Relaxed structures from a DFT study of MoO2Br2 adsorbed on Si-terminated Mo3Si(110) precovered with 17.7 Mo per nm²

They can include metastable forms and reference structures, such as a clean host or a free molecule. Learned potentials proposed many of the starting structures, and made any amorphous part.

A slab (Br2Mo73O2Si24), relaxed in rev-vdW-DF2 with the first 32 atoms held:
101
Lattice="11.9807 0 0 -3.9936 11.2955 0 0 0 25" pbc="T T F"
Si 5.99 0 6
Si 9.984 1.412 6
Si 1.997 2.824 6
Si 5.99 4.236 6
Si -1.997 5.648 6
Si 1.997 7.06 6
Si 5.99 8.472 6
Si -1.997 9.884 6
Mo 0.499 0.706 6.865
Mo 3.494 0.706 6.865
Mo -0.499 3.53 6.865
Mo 8.486 3.53 6.865
Mo 4.493 6.354 6.865
Mo 7.488 6.354 6.865
Mo 0.499 9.178 6.865
Mo 3.494 9.178 6.865
Mo 7.987 0.706 7.729
Mo 5.99 2.118 7.729
Mo 3.994 3.53 7.729
Mo 1.997 4.942 7.729
Mo 0 6.354 7.729
Mo -1.997 7.766 7.729
Mo 7.987 9.178 7.729
Mo 5.99 10.589 7.729
Mo 1.498 2.118 8.594
Mo 10.483 2.118 8.594
Mo 6.489 4.942 8.594
Mo 9.485 4.942 8.594
Mo 2.496 7.766 8.594
Mo 5.491 7.766 8.594
Mo -1.498 10.589 8.594
Mo 1.498 10.589 8.594
Si 0.008 0.011 9.433
Si 3.98 1.4 9.426
Si 7.996 2.836 9.431
Si -0.009 4.223 9.443
Si 4 5.658 9.43
Si 7.981 7.046 9.427
Si 0.004 8.482 9.427
Si 3.99 9.877 9.437
Mo 6.505 0.738 10.318
Mo 9.466 0.683 10.325
Mo 5.465 3.5 10.321
Mo 2.516 3.558 10.321
Mo 1.475 6.333 10.327
Mo -1.478 6.379 10.322
Mo -2.517 9.144 10.325
Mo 6.518 9.207 10.323
Mo 1.99 0.703 11.191
Mo -0.003 2.114 11.191
Mo 9.976 3.523 11.197
Mo 7.985 4.935 11.187
Mo 5.995 6.354 11.171
Mo 3.997 7.771 11.174
Mo 1.997 9.181 11.171
Mo -0.004 10.593 11.17
Mo 4.453 2.077 12.036
Mo 8.464 7.712 12.04
Mo 7.493 2.149 12.053
Mo 0.475 4.9 12.062
Mo 3.524 4.999 12.052
Mo -0.459 7.811 12.053
Mo 4.478 10.568 12.068
Mo 7.517 10.621 12.065
Si 10.002 1.423 12.889
Si 1.991 2.818 12.852
Si 5.979 4.263 12.858
Si 9.981 5.633 12.865
Si 2.006 7.07 12.854
Si 5.964 8.43 12.861
Si -1.973 9.886 12.861
Si 1.959 11.248 12.862
Mo 3.453 0.649 13.903
Mo 0.53 0.759 13.919
Mo -0.527 3.489 13.905
Mo 8.502 3.553 13.909
Mo 7.453 6.299 13.899
Mo 4.52 6.408 13.933
Mo 3.451 9.115 13.882
Mo 0.541 9.209 13.931
Mo 7.918 0.68 14.507
Mo 5.942 2.133 14.456
Mo 3.972 3.528 14.46
Mo 2.009 4.972 14.48
Mo 0.009 6.368 14.476
Mo -1.986 7.749 14.472
Mo 8.013 9.15 14.456
Mo 5.994 10.533 14.515
Mo 1.637 2.303 15.348
Mo 10.149 2.006 15.393
Mo 6.357 4.787 15.375
Mo 9.639 5.052 15.366
Mo -1.601 10.413 15.377
Mo 2.361 7.577 15.466
Mo 5.795 8.023 15.47
Mo 1.618 10.957 15.473
O 9.204 0.277 16.17
Mo 3.966 9.856 16.409
O 2.875 8.311 17.082
Br 5.819 8.539 17.949
Br 2.121 11.174 17.949

A slab (Br2Mo73O2Si24), relaxed in rev-vdW-DF2 with the first 32 atoms held:
101
Lattice="11.9807 0 0 -3.9936 11.2955 0 0 0 25" pbc="T T F"
Si 5.99 0 6
Si 9.984 1.412 6
Si 1.997 2.824 6
Si 5.99 4.236 6
Si -1.997 5.648 6
Si 1.997 7.06 6
Si 5.99 8.472 6
Si -1.997 9.884 6
Mo 0.499 0.706 6.865
Mo 3.494 0.706 6.865
Mo -0.499 3.53 6.865
Mo 8.486 3.53 6.865
Mo 4.493 6.354 6.865
Mo 7.488 6.354 6.865
Mo 0.499 9.178 6.865
Mo 3.494 9.178 6.865
Mo 7.987 0.706 7.729
Mo 5.99 2.118 7.729
Mo 3.994 3.53 7.729
Mo 1.997 4.942 7.729
Mo 0 6.354 7.729
Mo -1.997 7.766 7.729
Mo 7.987 9.178 7.729
Mo 5.99 10.589 7.729
Mo 1.498 2.118 8.594
Mo 10.483 2.118 8.594
Mo 6.489 4.942 8.594
Mo 9.485 4.942 8.594
Mo 2.496 7.766 8.594
Mo 5.491 7.766 8.594
Mo -1.498 10.589 8.594
Mo 1.498 10.589 8.594
Si 0.014 0.009 9.429
Si 3.983 1.394 9.427
Si 7.997 2.842 9.432
Si -0.006 4.233 9.434
Si 3.999 5.663 9.429
Si 7.979 7.052 9.43
Si 0.008 8.479 9.432
Si 3.988 9.869 9.437
Mo 6.509 0.727 10.309
Mo 9.479 0.684 10.32
Mo 5.463 3.498 10.317
Mo 2.519 3.554 10.321
Mo 1.478 6.325 10.329
Mo -1.481 6.387 10.329
Mo -2.516 9.146 10.327
Mo 6.514 9.208 10.324
Mo 2 0.698 11.181
Mo 0.004 2.123 11.172
Mo 9.997 3.547 11.188
Mo 7.99 4.951 11.183
Mo 5.99 6.351 11.181
Mo 3.994 7.762 11.19
Mo 1.99 9.168 11.19
Mo -0.005 10.577 11.19
Mo 4.471 2.061 12.034
Mo 7.515 2.154 12.02
Mo 3.515 4.961 12.049
Mo 4.479 10.559 12.042
Mo 0.483 4.914 12.084
Mo 8.457 7.729 12.056
Mo -0.491 7.806 12.07
Mo 7.529 10.638 12.057
Si 5.986 4.248 12.846
Si 1.986 11.29 12.847
Si 10.019 1.435 12.854
Si 1.97 2.775 12.865
Si 9.963 5.649 12.903
Si 2.007 7.077 12.883
Si 5.993 8.461 12.866
Si -1.989 9.88 12.882
Mo 8.477 3.575 13.838
Mo 3.465 0.654 13.917
Mo 0.518 0.764 13.936
Mo -0.558 3.477 13.915
Mo 7.441 6.314 13.904
Mo 4.507 6.391 13.893
Mo 0.537 9.226 13.917
Mo 3.481 9.176 13.869
Mo 5.996 2.106 14.449
Mo 8.024 0.754 14.456
Mo 4.016 3.47 14.455
Mo 2.029 4.86 14.524
Mo 0 6.348 14.488
Mo 7.997 9.208 14.468
Mo 6.002 10.59 14.476
Mo -2.033 7.738 14.559
Mo 1.726 10.731 15.34
Mo 10.246 1.946 15.421
Mo 6.364 4.785 15.357
Mo 2.524 7.53 15.374
Mo 5.532 7.955 15.367
Mo -1.652 10.464 15.384
Mo 1.653 2.388 15.48
Mo 9.586 5.006 15.47
O 1.336 6.024 16.199
Mo 0.023 4.556 16.539
O 0.843 2.897 17.132
Br -1.59 6.914 17.187
Br 9.722 3.38 17.597

A slab (Br2Mo73O2Si24), relaxed in rev-vdW-DF2 with the first 32 atoms held:
101
Lattice="11.9807 0 0 -3.9936 11.2955 0 0 0 25" pbc="T T F"
Si 5.99 0 6
Si 9.984 1.412 6
Si 1.997 2.824 6
Si 5.99 4.236 6
Si -1.997 5.648 6
Si 1.997 7.06 6
Si 5.99 8.472 6
Si -1.997 9.884 6
Mo 0.499 0.706 6.865
Mo 3.494 0.706 6.865
Mo -0.499 3.53 6.865
Mo 8.486 3.53 6.865
Mo 4.493 6.354 6.865
Mo 7.488 6.354 6.865
Mo 0.499 9.178 6.865
Mo 3.494 9.178 6.865
Mo 7.987 0.706 7.729
Mo 5.99 2.118 7.729
Mo 3.994 3.53 7.729
Mo 1.997 4.942 7.729
Mo 0 6.354 7.729
Mo -1.997 7.766 7.729
Mo 7.987 9.178 7.729
Mo 5.99 10.589 7.729
Mo 1.498 2.118 8.594
Mo 10.483 2.118 8.594
Mo 6.489 4.942 8.594
Mo 9.485 4.942 8.594
Mo 2.496 7.766 8.594
Mo 5.491 7.766 8.594
Mo -1.498 10.589 8.594
Mo 1.498 10.589 8.594
Si 0.006 0.01 9.427
Si 3.988 1.399 9.43
Si 7.992 2.826 9.44
Si -0.011 4.216 9.429
Si 4.007 5.663 9.425
Si 7.974 7.048 9.433
Si 0.006 8.488 9.438
Si 3.987 9.878 9.435
Mo 6.513 0.739 10.328
Mo 9.465 0.673 10.335
Mo 5.466 3.499 10.321
Mo 2.518 3.565 10.316
Mo 1.482 6.336 10.303
Mo -1.485 6.374 10.318
Mo -2.527 9.147 10.322
Mo 6.512 9.207 10.326
Mo 1.995 0.705 11.18
Mo -0.007 2.105 11.183
Mo 9.971 3.513 11.181
Mo 7.983 4.929 11.178
Mo 5.987 6.358 11.186
Mo 4.003 7.776 11.184
Mo 2.013 9.194 11.199
Mo 0 10.593 11.182
Mo 0.469 4.912 12.016
Mo 3.515 4.998 12.029
Mo -0.478 7.801 12.041
Mo 4.46 2.089 12.053
Mo 7.501 2.138 12.108
Mo 8.448 7.704 12.059
Mo 4.489 10.555 12.091
Mo 7.513 10.62 12.054
Si 1.995 2.813 12.845
Si 6.017 4.274 12.848
Si 2.008 7.076 12.847
Si 5.955 0.002 12.871
Si 9.989 1.421 12.893
Si 9.951 5.627 12.855
Si 5.993 8.464 12.886
Si -2 9.878 12.851
Mo -0.481 3.527 13.831
Mo 0.546 0.742 13.895
Mo 3.46 0.652 13.903
Mo 4.519 6.393 13.912
Mo 3.482 9.127 13.934
Mo 0.518 9.202 13.866
Mo 8.56 3.564 13.961
Mo 7.465 6.281 13.955
Mo 1.986 4.96 14.447
Mo 7.95 0.607 14.543
Mo 5.952 2.208 14.52
Mo 3.953 3.58 14.456
Mo 0 6.34 14.464
Mo -2.004 7.74 14.47
Mo 7.98 9.143 14.477
Mo 6.078 10.603 14.554
Mo -1.626 10.41 15.347
Mo 10.576 1.961 15.443
Mo 1.579 2.281 15.371
Mo 6.26 4.696 15.441
Mo 9.723 5.109 15.423
Mo 2.26 7.661 15.366
Mo 5.642 7.849 15.398
Mo 1.671 10.697 15.381
O 9.164 0.67 16.197
O 6.554 1.119 16.182
Mo 8.056 2.51 16.439
Br 10.218 3.558 17.57
Br 6.674 4.185 17.909

A slab (Br2Mo73O2Si24), relaxed in rev-vdW-DF2 with the first 32 atoms held:
101
Lattice="11.9807 0 0 -3.9936 11.2955 0 0 0 25" pbc="T T F"
Si 5.99 0 6
Si 9.984 1.412 6
Si 1.997 2.824 6
Si 5.99 4.236 6
Si -1.997 5.648 6
Si 1.997 7.06 6
Si 5.99 8.472 6
Si -1.997 9.884 6
Mo 0.499 0.706 6.865
Mo 3.494 0.706 6.865
Mo -0.499 3.53 6.865
Mo 8.486 3.53 6.865
Mo 4.493 6.354 6.865
Mo 7.488 6.354 6.865
Mo 0.499 9.178 6.865
Mo 3.494 9.178 6.865
Mo 7.987 0.706 7.729
Mo 5.99 2.118 7.729
Mo 3.994 3.53 7.729
Mo 1.997 4.942 7.729
Mo 0 6.354 7.729
Mo -1.997 7.766 7.729
Mo 7.987 9.178 7.729
Mo 5.99 10.589 7.729
Mo 1.498 2.118 8.594
Mo 10.483 2.118 8.594
Mo 6.489 4.942 8.594
Mo 9.485 4.942 8.594
Mo 2.496 7.766 8.594
Mo 5.491 7.766 8.594
Mo -1.498 10.589 8.594
Mo 1.498 10.589 8.594
Si 0.005 0.013 9.428
Si 3.982 1.4 9.434
Si 8 2.835 9.438
Si -0.01 4.223 9.435
Si 4.003 5.663 9.428
Si 7.979 7.051 9.434
Si 0.006 8.477 9.43
Si 3.987 9.87 9.433
Mo 6.507 0.729 10.33
Mo 9.465 0.672 10.325
Mo 5.483 3.509 10.316
Mo 2.515 3.564 10.319
Mo 1.478 6.316 10.326
Mo -1.487 6.376 10.324
Mo -2.518 9.155 10.33
Mo 6.51 9.211 10.32
Mo 1.987 0.696 11.184
Mo 0.002 2.121 11.187
Mo 9.981 3.532 11.188
Mo 7.995 4.957 11.197
Mo 5.995 6.362 11.184
Mo 3.996 7.762 11.185
Mo 1.992 9.176 11.174
Mo -0.007 10.576 11.178
Mo 4.477 2.093 12.021
Mo 7.521 2.146 12.045
Mo 3.537 4.976 12.04
Mo -0.484 7.766 12.048
Mo 0.465 4.909 12.063
Mo 8.464 7.758 12.063
Mo 4.456 10.542 12.053
Mo 7.517 10.632 12.051
Si 1.985 2.822 12.847
Si 9.988 1.406 12.855
Si 6.012 4.251 12.874
Si 9.973 5.621 12.922
Si 2.01 7.08 12.869
Si 5.979 8.48 12.87
Si -1.968 9.899 12.914
Si 1.985 11.254 12.874
Mo 3.483 0.704 13.827
Mo 0.544 0.748 13.918
Mo -0.54 3.453 13.883
Mo 8.51 3.546 13.918
Mo 7.435 6.345 13.876
Mo 4.514 6.404 13.91
Mo 3.443 9.136 13.917
Mo 0.527 9.173 13.889
Mo 2.053 4.932 14.442
Mo 7.958 0.695 14.481
Mo 5.982 2.086 14.469
Mo 4.019 3.527 14.466
Mo -2.018 7.756 14.498
Mo 7.971 9.243 14.512
Mo 5.969 10.589 14.471
Mo 0.03 6.3 14.574
Mo 10.403 1.887 15.357
Mo 1.672 2.257 15.359
Mo 6.496 4.762 15.379
Mo 9.412 5.182 15.441
Mo 5.533 7.958 15.382
Mo 2.321 7.535 15.469
Mo -1.442 10.453 15.464
Mo 1.387 10.821 15.469
Mo -0.106 8.356 16.594
O 0.079 10.329 16.922
Br -2.801 8.673 17.027
Br -0.568 5.726 17.138
O 1.724 8.073 17.199

A slab (Br2Mo73O2Si24), relaxed in rev-vdW-DF2 with the first 32 atoms held:
101
Lattice="11.9807 0 0 -3.9936 11.2955 0 0 0 25" pbc="T T F"
Si 5.99 0 6
Si 9.984 1.412 6
Si 1.997 2.824 6
Si 5.99 4.236 6
Si -1.997 5.648 6
Si 1.997 7.06 6
Si 5.99 8.472 6
Si -1.997 9.884 6
Mo 0.499 0.706 6.865
Mo 3.494 0.706 6.865
Mo -0.499 3.53 6.865
Mo 8.486 3.53 6.865
Mo 4.493 6.354 6.865
Mo 7.488 6.354 6.865
Mo 0.499 9.178 6.865
Mo 3.494 9.178 6.865
Mo 7.987 0.706 7.729
Mo 5.99 2.118 7.729
Mo 3.994 3.53 7.729
Mo 1.997 4.942 7.729
Mo 0 6.354 7.729
Mo -1.997 7.766 7.729
Mo 7.987 9.178 7.729
Mo 5.99 10.589 7.729
Mo 1.498 2.118 8.594
Mo 10.483 2.118 8.594
Mo 6.489 4.942 8.594
Mo 9.485 4.942 8.594
Mo 2.496 7.766 8.594
Mo 5.491 7.766 8.594
Mo -1.498 10.589 8.594
Mo 1.498 10.589 8.594
Si 0.01 0.008 9.436
Si 3.987 1.397 9.427
Si 7.995 2.833 9.434
Si -0.008 4.224 9.438
Si 4.002 5.662 9.433
Si 7.976 7.05 9.427
Si 0.006 8.485 9.43
Si 3.99 9.876 9.43
Mo 6.511 0.736 10.329
Mo 9.473 0.677 10.317
Mo 5.468 3.499 10.318
Mo 2.521 3.556 10.318
Mo 1.473 6.333 10.331
Mo -1.486 6.375 10.317
Mo -2.515 9.141 10.324
Mo 6.517 9.206 10.33
Mo 1.998 0.7 11.186
Mo 0.005 2.118 11.182
Mo 9.975 3.523 11.191
Mo 7.982 4.944 11.177
Mo 5.998 6.358 11.189
Mo 3.997 7.773 11.175
Mo 2.006 9.18 11.167
Mo 0.001 10.592 11.19
Mo 4.465 2.083 12.048
Mo 3.515 4.983 12.041
Mo 8.461 7.714 12.048
Mo -0.47 7.792 12.036
Mo 7.503 2.154 12.065
Mo 0.472 4.902 12.055
Mo 4.485 10.577 12.055
Mo 7.515 10.621 12.074
Si 10.044 1.435 12.87
Si 1.99 2.825 12.854
Si 5.993 4.232 12.872
Si 9.977 5.634 12.864
Si 2.014 7.083 12.89
Si 5.963 8.469 12.885
Si -1.995 9.886 12.866
Si 1.977 11.282 12.874
Mo 3.451 0.652 13.895
Mo 0.545 0.757 13.909
Mo -0.51 3.501 13.938
Mo 8.493 3.596 13.894
Mo 7.45 6.325 13.925
Mo 4.535 6.402 13.886
Mo 0.511 9.166 13.86
Mo 3.419 9.169 13.887
Mo 8.049 0.788 14.47
Mo 5.918 2.105 14.536
Mo 4 3.538 14.464
Mo 2.008 4.986 14.488
Mo 0.013 6.338 14.489
Mo -1.977 7.75 14.477
Mo 8.015 9.108 14.473
Mo 6.04 10.539 14.581
Mo 1.694 2.291 15.348
Mo 10.195 1.986 15.396
Mo 6.335 4.843 15.388
Mo 9.653 5.053 15.377
Mo -1.55 10.383 15.39
Mo 1.423 10.806 15.442
Mo 2.578 7.548 15.515
Mo 5.501 7.958 15.473
O 6.977 0.709 16.174
Mo 3.768 10.009 16.345
O 4.066 8.088 16.893
Br 6.135 11.285 17.199
Br 1.477 9.817 17.866
